transition-state theory on optB88-vdW//r2SCAN+rVV10 predicts that MoCl5 adsorbed on a full inhibitor layer of hexanethiol (bound by HexSH → C6H13* + S* + ½ H2; 2.6 per nm²), less one molecule per cell, on clean (110) surface of molybdenum (cell footprint 1.54 nm², gas pressure set to 10 Pa) (remark: not checked against measurements; its electronic state is in doubt; with estimated vibrations) has a log10 θeq of the intact molecule at 400 °C, neglecting reactions of 0.0.
transition-state theory on rev-vdW-DF2//r2SCAN+rVV10 predicts that MoCl5 adsorbed on a full inhibitor layer of isopropanol (bound by iPrOH → C3H7O* + ½ H2; 4.0 per nm²) on clean (110) surface of tungsten (cell footprint 1.48 nm², gas pressure set to 10 Pa) (remark: not checked against measurements; the inhibitors move aside, over an unknown barrier; with estimated vibrations) has a log10 θeq of the intact molecule at 400 °C, neglecting reactions of 0.0.
transition-state theory on r2SCAN+rVV10 gives tricarbonyl(cycloheptatriene)molybdenum adsorbed on a full inhibitor layer of butylphosphonic acid (bound by BuPO3H2 + OH* → PC4H10O3* + H2O; 3.4 per nm²) on non-crystalline SiO2 with 4.1 surface OH groups per square nanometer (cell footprint 1.45 nm², gas pressure set to 10 Pa) (remark: not checked against measurements; one patch of a glass that a learned potential made; the slab has a lower form; with estimated vibrations) a log10 θeq of the intact molecule at 250 °C, neglecting reactions of -8.6.
transition-state theory on r2SCAN+rVV10 gives Hf(NO3)4 adsorbed on a full inhibitor layer of aniline (bound by aniline → C6H6N* + ½ H2; 5.4 per nm²) on clean (111) surface of copper (cell footprint 1.48 nm², gas pressure set to 10 Pa) (remark: not checked against measurements; with estimated vibrations) a log10 θeq of the intact molecule at 250 °C, neglecting reactions of -10.0.
transition-state theory on r2SCAN+rVV10 predicts that bis(ethylcyclopentadienyl)ruthenium adsorbed on clean (0001) surface of cobalt (cell footprint 0.84 nm², gas pressure set to 10 Pa) (remark: a lower, reacted state exists; crowded by its periodic images) has a log10 θeq of the intact molecule at 250 °C, neglecting reactions of -1.2.
transition-state theory on rev-vdW-DF2//r2SCAN+rVV10 gives Mo(CO)6 adsorbed on a full inhibitor layer of butanoic acid (bound by nPrCOOH + NH2* → C4H7O2* + NH3; 4.3 per nm²), less one molecule per cell, on amorphous Si3N4, surface groups: 4.3 NH2/nm² + 4.3 NH/nm² (cell footprint 1.16 nm², gas pressure set to 10 Pa) (remark: not checked against measurements; one patch of a glass that a learned potential made; the slab has a lower form; with estimated vibrations) a log10 θeq of the intact molecule at 250 °C, neglecting reactions of -8.2.
transition-state theory on r2SCAN+rVV10 gives HfCl4 adsorbed on a full inhibitor layer of pyridine (bound by pyridine → pyridine*; 2.5 per nm²), less one molecule per cell, on clean (0001) surface of ruthenium (cell footprint 1.57 nm², gas pressure set to 10 Pa) (remark: not checked against measurements; with estimated vibrations) a log10 θeq of the intact molecule at 250 °C, neglecting reactions of 0.0.
transition-state theory on r2SCAN+rVV10 predicts that dicarbonyl(methylcyclopentadienyl)(nitrosyl)molybdenum adsorbed on a full inhibitor layer of butanethiol (bound by BuSH → C4H9S* + ½ H2; 5.6 per nm²), less one molecule per cell, on clean TiN(100) (cell footprint 1.78 nm², gas pressure set to 10 Pa) (remark: not checked against measurements; the reference layer relaxed to a lower form; with estimated vibrations) has a log10 θeq of the intact molecule at 250 °C, neglecting reactions of -9.2.